Formula, Symmetry, Functional, Calculated least direct gap [eV]
Rb3Cu2Br3Cl6, "R-3c, rhombohedral", HSE, 1.53